First-principles data

* SiO2/4H-SiC structure with polar interfaces, O atom (bonded to 2 Si at 1.60 to 1.70 Å with an angle of 155°; 3.1 Å from the defect's centre; 1.0 Å into the amorphous SiO2 from the interface at the Si face (0001) of 4H-SiC) at an O vacancy with added F (charge -1; 0.8 Å into the amorphous SiO2 from the interface at the Si face (0001) of 4H-SiC) in a stack: HSE06 (remark: one small model of the interface; the passivant doesn't stay bonded at the defect) q_IAO(O) in the ground state -0.92 e
* SiO2 on Si0.75Ge0.25(001) strained to Si, O atom (bonded to 2 Si at 1.63 to 1.66 Å with an angle of 130°; 3.4 Å from the defect's centre; 0.8 Å into the amorphous SiO2 from the interface) at a Si dangling bond (backed by three Si) (charge 0; spin moment 1 μB; 0.8 Å into the Si0.75Ge0.25 from the interface) in a stack: HSE06 (remark: one small model of the interface; the alloy is an ordered stand-in) q_IAO(O) in the ground state -0.89 e
* amorphous SiO2 on the (001) surface of β-Ga2O3, O atom (bonded to 1 Si at 1.64 Å and 2 Ga at 1.94 to 1.96 Å; 0.6 Å into the β-Ga2O3 from the interface) in a stack: HSE06 (remark: one small model of the interface) q_IAO(O) in the ground state -0.82 e
* atomistic model 2 of GeO2 on the (001) surface of germanium, O atom (bonded to 2 Ge at 1.75 Å with an angle of 123°; 3.7 Å from the defect's centre; 1.8 Å into the amorphous GeO2 from the interface) at a Ge dangling bond (backed by three Ge) (charge 0; spin moment 1 μB; at the interface) in a stack: HSE06 (remark: one small model of the interface) q_IAO(O) in the ground state -0.82 e
* Si4O5N2 on (001)-oriented Si, O atom (bonded to 2 Si at 1.61 to 1.64 Å with an angle of 147°; 2.4 Å from the defect's centre; 0.6 Å into the amorphous Si4O5N2 from the interface) at a regular Si-Si bond with added F (charge 0; spin moment 1 μB; 0.9 Å into the Si from the interface) in a stack: HSE06 (remark: one small model of the interface; a bond of the stack has broken) q_IAO(O) in the ground state -0.90 e
* SiO2 on relaxed Si0.25Ge0.75(001), O atom (bonded to 2 Si at 1.61 to 1.68 Å with an angle of 119°; 3.1 Å from the defect's centre; 0.4 Å into the amorphous SiO2 from the interface) at a Ge dangling bond (backed by two Si and one Ge) (charge -1; 0.9 Å into the Si0.25Ge0.75 from the interface) in a stack: HSE06 (remark: one small model of the interface; the alloy is an ordered stand-in) q_IAO(O) in the ground state -0.90 e
* bilayer of a-ZrO2 on top of a-Al2O3, O atom (bonded to 3 Zr at 2.00 to 2.21 Å; 4.8 Å from the defect's centre; 2.4 Å into the amorphous ZrO2 from the interface) at interstitial H (charge -1; 4.0 Å into the amorphous ZrO2 from the interface) in a stack: HSE06 (remark: one small model of the interface; includes a wider rearrangement of the stack) q_IAO(O) in the ground state -0.76 e
* bilayer of a-Al2O3 on top of a-In3GaZn2O8, O atom (bonded to 3 Al at 1.79 to 1.86 Å; 2.7 Å from the defect's centre; 1.2 Å into the amorphous Al2O3 from the interface) at an O vacancy (charge 0; 1.1 Å into the amorphous In3GaZn2O8 from the interface) in a stack: HSE06 (remark: one small model of the interface; includes a wider rearrangement of the stack; atoms move off their sites) q_IAO(O) in the ground state -0.89 e
* Al2O3/GaN(0001), added O atom (bonded to 4 Ga at 1.98 to 2.11 Å; 1.5 Å into the GaN from the interface at the Ga face (0001) of GaN) at an N vacancy with added O (charge +1; 1.5 Å into the GaN from the interface at the Ga face (0001) of GaN) in a stack: HSE06 (remark: one small model of the interface; the glass has partly ordered) q_IAO(O) in the ground state -0.70 e
* amorphous Al2O3 on amorphous InGaZn4O7, added O atom (bonded to 2 Al at 1.75 to 1.83 Å and 1 In at 2.29 Å; 1.4 Å into the amorphous Al2O3 from the interface) at interstitial O (charge 0; 1.4 Å into the amorphous Al2O3 from the interface) in a stack: HSE06 (remark: one small model of the interface; includes a wider rearrangement of the stack; atoms move off their sites) q_IAO(O) in the ground state -0.89 e
* bilayer of a-HfO2 on top of a-InGa3Zn2O8, O atom (bonded to 1 H at 1.00 Å, 1 Ga at 1.88 Å and 1 In at 2.12 Å; bonded to the added H; 2.5 Å into the amorphous InGa3Zn2O8 from the interface) at a Ga vacancy with added 2 H (charge -1; 2.9 Å into the amorphous InGa3Zn2O8 from the interface) in a stack: HSE06 (remark: one small model of the interface; includes a wider rearrangement of the stack) q_IAO(O) in the ground state -0.79 e
* bilayer of a-Al2O3 on top of a-SiO2, added O atom (bonded to 2 Si at 1.66 to 1.98 Å and 1 Al at 1.91 Å; 0.4 Å into the amorphous SiO2 from the interface) at interstitial O (charge -2; 0.4 Å into the amorphous SiO2 from the interface) in a stack: HSE06 (remark: one small model of the interface; includes a wider rearrangement of the stack; atoms move off their sites; a lower structure may be missing) q_IAO(O) in the ground state -0.89 e
* bilayer of a-HfO2 on top of a-Al2O3, O atom (bonded to 3 Al at 1.73 to 1.87 Å; 4.8 Å from the defect's centre; 4.2 Å into the amorphous Al2O3 from the interface) at an O vacancy (charge 0; 3.1 Å into the amorphous Al2O3 from the interface) in a stack: HSE06 (remark: one small model of the interface) q_IAO(O) in the ground state -0.91 e
* amorphous HfO2 on amorphous InGaZnO4, O atom (bonded to 1 H at 0.98 Å and 2 Hf at 2.09 to 2.31 Å; bonded to the added H; 4.1 Å into the amorphous HfO2 from the interface) at an O vacancy with added 2 H (charge +4; 5.3 Å into the amorphous HfO2 from the interface) in a stack: HSE06 (remark: one small model of the interface; includes a wider rearrangement of the stack; the passivant doesn't stay bonded at the defect) q_IAO(O) in the ground state -0.80 e
* HfO2/SiO2/(110) Si heterostructure, O atom (bonded to 2 Si at 1.62 Å with an angle of 138°; 3.3 Å from the defect's centre; 0.3 Å into the amorphous HfO2 from the SiO2/HfO2 interface nearest the channel's lower face) at interstitial H (charge +1; 1.2 Å into the amorphous HfO2 from the SiO2/HfO2 interface nearest the channel's lower face) in a stack: HSE06 (remark: one small model of the interface) q_IAO(O) in the ground state -0.92 e
* layer of (001)-oriented m-HfO2 with an amorphous SiO2 underlayer, O atom (bonded to 1 Si at 1.60 Å and 1 Hf at 1.97 Å with an angle of 136°; 2.5 Å from the defect's centre; 0.8 Å into the amorphous SiO2 from the interface) at interstitial H (charge -1; 1.5 Å into the amorphous SiO2 from the interface) in a stack: HSE06 (remark: one small model of the interface; atoms move off their sites) q_IAO(O) in the ground state -0.84 e